DFT results

MoN (space group Pnma), one Cl atom captured by the Mo monovacancy, Cl next to 5 Mo and 6 N, host N displaced off the lattice sites; PBEsol on rescaled r2SCAN geometries (remark: not checked against measurements; the small cell strains the interstitial, raising its energy); interstitial Cl–vacancy binding energy without zero-point correction (positive = attractive): 2.06 eV; vacancy trap binding energy for the chlorine interstitial (attraction positive, r2SCAN ZPVE included): 2.06 eV
TaB2 (space group P6/mmm), one Cl atom captured by the Ta monovacancy, Cl next to 10 B and 2 Ta; r2SCAN+rVV10 on rescaled r2SCAN geometries (remark: not checked against measurements; the real crystal is probably full of vacancies, unlike this ideal one; the small cell strains the interstitial, raising its energy); interstitial Cl–vacancy binding energy without zero-point correction (positive = attractive): 4.48 eV; vacancy trap binding energy for the chlorine interstitial (attraction positive, r2SCAN ZPVE included): 4.52 eV
W2C (space group P-31m), one Cl atom captured by the C monovacancy, the lowest of the inequivalent C sites, Cl next to 6 W and 7 C; r2SCAN meta-GGA (remark: not checked against measurements; includes the vacancy's move to another kind of site); interstitial Cl–vacancy binding energy without zero-point correction (positive = attractive): 0.98 eV; binding energy Eb between the vacancy and the Cl interstitial (zero-point vibrations included, positive if binding is favourable): 0.98 eV
RhSi (space group Pnma), one Cl atom captured by the Rh monovacancy, Cl next to 4 Si and 1 Rh; r2SCAN meta-GGA (remark: not checked against measurements); interstitial Cl–vacancy binding energy without zero-point correction (positive = attractive): 3.78 eV; binding energy Eb between the vacancy and the Cl interstitial (zero-point vibrations included, positive if binding is favourable): 3.78 eV
Ti2AlN (space group P63/mmc), one Cl atom captured by the N monovacancy, Cl next to 6 Ti; r2SCAN meta-GGA (remark: not checked against measurements); interstitial Cl–vacancy binding energy without zero-point correction (positive = attractive): 2.46 eV; binding energy Eb between the vacancy and the Cl interstitial (zero-point vibrations included, positive if binding is favourable): 2.44 eV
Mo2C (space group Pbcn), one Cl atom captured by the C monovacancy, Cl next to 6 Mo; r2SCAN+rVV10 on rescaled r2SCAN geometries (remark: not checked against measurements; the lowest interstitial has a host atom off its site, which may take a high barrier to reach; in the undisturbed crystal it would dissolve less, bind to vacancies more strongly and perhaps move faster); interstitial Cl–vacancy binding energy without zero-point correction (positive = attractive): 1.45 eV; vacancy trap binding energy for the chlorine interstitial (attraction positive, r2SCAN ZPVE included): 1.45 eV